At the HSE06 hybrid DFT level, CoGaNiSc (space group F-43m, #216) shows an electronic density of states near the Fermi level (within about 0.4 eV) of 0.284 states/eV per atom, an electron spin polarization in an energy window around E_F of 34.33 % and a largest atomic spin magnetic moment of 1.554 μB.

According to HSE06 hybrid DFT, F3Pb (space group I4/mmm, #139) has an atomic volume of 22.9 Å3/atom.

According to MVS, the Mo2V (001) surface (space group I4/mmm, #139) (4.6 Å thick layer) (remark: doubtful) has a magnetic moment per atom of 0.65 Bohr magnetons per atom.

At the HSE12s level, the point defect Vac(Au)^{0} in AgAuSn (space group F-43m, #216) (supercell of 24 atoms) shows an electronic density of states near the Fermi level (within about 0.4 eV) of 0.340 states/eV per atom.